Simulation summary

| compound | system | functional | remark | d(H–N) of the reacting pair at the TS [Å] | d(Hf–O) of the reacting pair at the TS [Å] | d(O–H) of the reacting pair at the TS [Å] | d(Hf–N) of the reacting pair at the TS [Å] |
|---|---|---|---|---|---|---|---|
| amorphous HfO2 with 6.7 OH per nm² | reaction O-H* + Hf(NMe2)4 → O-Hf(NMe2)3* + HNMe2 (Hf(NMe2)4 = tetrakis(dimethylamido)hafnium) at a full inhibitor layer of methanesulfonic acid (bound by MeSO3H + OH* → CH3SO3* + H2O; 4.2 per nm²), less one molecule per cell,, 1.19 nm² cell | r2SCAN+rVV10 | an unconfirmed saddle; one patch of a glass that a learned potential made; the reference layer relaxed to a lower form | 1.02 | 3.00 | 2.43 | 2.44 |